Task: estimate the vdW-DF-cx result for HgZnSe2 [Cm, No. 8] (54% unlike-species pairs, Cm ordering) (remark: doubtful: it includes the strain energy of another functional's geometry).
Answer: energy relative to the Cm order with 58% unlike pairs 10.77 meV/atom